VCl2 (vanadium(II) chloride) (space group C2/m), [010]–[001] shear strain: +4.5%; r²SCAN+D3(BJ); frequency of the highest optical mode at Γ in the computed cell: 317.5 cm-1; largest local spin magnetic moment μ_spin: 2.562 μ_B; energy relative to the unstrained structure: 1.058 meV per atom; shear stress σs: 0.354 GPa